When the LiSiB6(110) surface (space group #64) (B-terminated, with B and LiSiB4 beneath) is calculated with r²SCAN, the workfunction is 4.05 eV. When a Tm dopant on a K site in cubic antiperovskite K3OI is calculated with DD-RSH-CAM (remark: further charges may be stable; 4f levels left out), the trap level Et − Ev (+2/+1) is 2.84 eV, the trap depth Ec − Et (+2/+1) is 1.40 eV, the trap level Et − Ev (+1/0) is 3.11 eV and the donor ionization energy (+1/0) is 1.12 eV. When a vacant Mg site (VMg) in MgCdSi2P4 (space group #82) is calculated with HSE06 (remark: further charges may be stable), the trap level Et − Ev (-1/-2) is 0.91 eV and the trap depth Ec − Et (-1/-2) is 1.21 eV. When substitutional Si on the B site (SiB) in Ba3Al(BO3)3 (space group #148) is calculated with r²SCAN with HSE06 band edges, the trap level Et − Ev (+1/-1) is 4.86 eV and the trap depth Ec − Et (+1/-1) is 1.49 eV. When the WC-type RuB(10-11) surface (Ru-terminated, with B beneath) is calculated with r²SCAN, the workfunction is 4.75 eV. We ran r²SCAN+rVV10 with HSE06 band edges on substitutional F on the I site (FI) in Nb3TeI7 (space group #156) (Wyck. 3d, x/a = 0.83, y/b = 0.17, z/c = 0.74) and found that its number of unpaired electrons in the +1 charge state is 1 and its number of unpaired electrons in the 0 charge state is 0.00. We ran r²SCAN+rVV10 with HSE06 band edges on substitutional F on the Te site (FTe) in wurtzite MgTe (optimal growth conditions for forming the defect) (remark: further charges may be stable) and found that its formation energy E_f of the defect with charge +1 for a Fermi level at the top of the valence band is -0.24 eV, its formation energy E_f of the defect with charge 0 for a Fermi level at the top of the valence band is 2.33 eV and its formation energy E_f of the defect with charge -1 for a Fermi level at the top of the valence band is 4.70 eV. When a Ca interstitial (Ca_{i}) in fluorite CaF2 is calculated with DD-RSH-CAM, the no-phonon line energy for hole trapping by the defect in charge state +1 is 11.75 eV, the E_rel (h⁺ capture at q = +1) is 1.33 eV, the ⟨ħω⟩ (h⁺ capture, initial q = +1) is 53 meV, the lower-bound Huang-Rhys factor for capture of a hole by the defect with charge +1 is 25.4, the classical barrier for nonradiative hole capture in charge state +1 is 20.32 eV and the emission peak energy for radiative hole capture in charge state +1 is 10.41 eV.